DFT results

According to r²SCAN, Zr2Ni3Si5 in Ibam has a D$_{calc}$ of 6.02 g/cm3, a decomposition energy ΔE$_d$ (compound minus competing phases) of 53 meV atom⁻¹, a cohesive energy (E$_{coh}$) of 5.55 eV atom⁻¹ and an electronic density of states at the Fermi level N(E$_F$) of 0.23 per eV per atom.
At the optB86b-vdW level, Al$_4$LiCsSb$_2$Te$_4$ in #44 shows a D$_{calc}$ of 4.35 g/cm3 and a decomposition energy ΔE$_d$ (compound minus competing phases) of 26 meV atom⁻¹.
According to r²SCAN+rVV10, Rb$_2$TeSe in #59 has a D$_{calc}$ of 3.56 g/cm3, a decomposition energy ΔE$_d$ (compound minus competing phases) of 65 meV atom⁻¹ and a cohesive energy (E$_{coh}$) of 2.73 eV atom⁻¹.
At the optB86b-vdW level, Zn$_2$P$_2$S$_6$ in #148 shows a D$_{calc}$ of 3.24 g/cm3 and a decomposition energy ΔE$_d$ (compound minus competing phases) of 0 meV atom⁻¹. In experiments on Zn2P2S6 (monoclinic, C2/m), the density is 3.24 g/cm³ (calculated from X-ray cell).
According to r²SCAN, Ag$_7$Pd in #225 has a D$_{calc}$ of 10.57 g/cm3, a decomposition energy ΔE$_d$ (compound minus competing phases) of 0 meV atom⁻¹, a cohesive energy (E$_{coh}$) of 3.06 eV atom⁻¹ and an electronic density of states at the Fermi level N(E$_F$) of 0.22 per eV per atom.
At the GGA-PBEsol level, Cu$_3$Hf$_8$YLuCa$_3$SrTe$_6$ in #139 shows a D$_{calc}$ of 8.37 g/cm3, a decomposition energy ΔE$_d$ (compound minus competing phases) of 29 meV atom⁻¹ and an electronic density of states at the Fermi level N(E$_F$) of 0.43 per eV per atom.
At the r²SCAN level, CaTh4Ge5 in I4/m shows a D$_{calc}$ of 7.80 g/cm3, a decomposition energy ΔE$_d$ (compound minus competing phases) of 128 meV atom⁻¹, a cohesive energy (E$_{coh}$) of 5.27 eV atom⁻¹ and an electronic density of states at the Fermi level N(E$_F$) of 0.92 per eV per atom.
At the r²SCAN level, Zr3N4 in Pnma shows a D$_{calc}$ of 6.30 g/cm3 and a cohesive energy (E$_{coh}$) of 6.98 eV atom⁻¹. In the lab, Zr3N4 (cubic (c-Zr3N4), I-43d) shows a density of 7.15 g/cm³.
According to r²SCAN, WTa$_2$C$_3$ in #166 has a D$_{calc}$ of 14.51 g/cm3, a decomposition energy ΔE$_d$ (compound minus competing phases) of 154 meV atom⁻¹, a cohesive energy (E$_{coh}$) of 8.15 eV atom⁻¹ and an electronic density of states at the Fermi level N(E$_F$) of 0.22 per eV per atom.
According to r²SCAN+U, ZnNiMn3O8 in R-3m has a D$_{calc}$ of 4.90 g/cm3 and a decomposition energy ΔE$_d$ (compound minus competing phases) of 72 meV atom⁻¹.
According to r²SCAN+rVV10, AlMg$_2$CaN$_3$ in #186 has a D$_{calc}$ of 3.01 g/cm3, a decomposition energy ΔE$_d$ (compound minus competing phases) of 107 meV atom⁻¹ and a cohesive energy (E$_{coh}$) of 4.54 eV atom⁻¹.
According to r²SCAN, Cu$_4$HfLi in #216 has a D$_{calc}$ of 8.96 g/cm3, a decomposition energy ΔE$_d$ (compound minus competing phases) of 39 meV atom⁻¹, a cohesive energy (E$_{coh}$) of 4.01 eV atom⁻¹ and an electronic density of states at the Fermi level N(E$_F$) of 0.56 per eV per atom.
At the r²SCAN level, VMgO$_2$ in #166 shows a D$_{calc}$ of 4.67 g/cm3, a decomposition energy ΔE$_d$ (compound minus competing phases) of 17 meV atom⁻¹ and a cohesive energy (E$_{coh}$) of 5.62 eV atom⁻¹.
According to r²SCAN, SrCdSiSe4 in Ama2 has a D$_{calc}$ of 4.66 g/cm3, a decomposition energy ΔE$_d$ (compound minus competing phases) of -17 meV atom⁻¹ and a cohesive energy (E$_{coh}$) of 3.68 eV atom⁻¹.
According to r²SCAN, HfGa$_3$Se$_3$S$_2$ in #156 has a D$_{calc}$ of 5.10 g/cm3, a decomposition energy ΔE$_d$ (compound minus competing phases) of 6 meV atom⁻¹ and a cohesive energy (E$_{coh}$) of 4.21 eV atom⁻¹.
At the r²SCAN level, La$_2$O$_3$ in #12 shows a D$_{calc}$ of 6.03 g/cm3, a decomposition energy ΔE$_d$ (compound minus competing phases) of 78 meV atom⁻¹ and a cohesive energy (E$_{coh}$) of 6.88 eV atom⁻¹. As measured, La2O3 (P-3m1) has a density of 6.51 g/cm³ (theoretical full density) and a cohesive energy of 6.98 eV per atom (atomization enthalpy at 298 K, from measured heats, thermochemical cycle).
According to HSE, Ti$_{16}$Ge$_8$O$_{47}$Se in #1 (no spin) has a D$_{calc}$ of 2.55 g/cm3.
At the r²SCAN level, Hf$_3$NaN$_4$ in #194 shows a D$_{calc}$ of 10.29 g/cm3, a decomposition energy ΔE$_d$ (compound minus competing phases) of 64 meV atom⁻¹, a cohesive energy (E$_{coh}$) of 6.58 eV atom⁻¹ and an electronic density of states at the Fermi level N(E$_F$) of 0.13 per eV per atom.
At the r²SCAN+U level, Ba16LaCu7TaTe7O48 in Cmmm shows a D$_{calc}$ of 6.85 g/cm3 and a decomposition energy ΔE$_d$ (compound minus competing phases) of 28 meV atom⁻¹.
At the r²SCAN level, Ga$_2$Co in #123 shows a D$_{calc}$ of 7.52 g/cm3, a decomposition energy ΔE$_d$ (compound minus competing phases) of -16 meV atom⁻¹, a cohesive energy (E$_{coh}$) of 3.67 eV atom⁻¹ and an electronic density of states at the Fermi level N(E$_F$) of 0.52 per eV per atom.
According to r²SCAN, W$_2$LaTlO$_8$ in #3 has a D$_{calc}$ of 8.04 g/cm3, a decomposition energy ΔE$_d$ (compound minus competing phases) of 47 meV atom⁻¹ and a cohesive energy (E$_{coh}$) of 6.25 eV atom⁻¹.
At the r²SCAN level, GdY6HfSi8O28 in P1 shows a D$_{calc}$ of 4.55 g/cm3, a decomposition energy ΔE$_d$ (compound minus competing phases) of 61 meV atom⁻¹ and a cohesive energy (E$_{coh}$) of 6.87 eV atom⁻¹.
At the r²SCANh level, Ge7Si8TeS32 in P2 shows a D$_{calc}$ of 2.77 g/cm3.
At the r²SCAN+U level, Fe$_7$CoSi$_4$O$_{16}$ in #7 shows a D$_{calc}$ of 4.41 g/cm3 and a decomposition energy ΔE$_d$ (compound minus competing phases) of 4 meV atom⁻¹.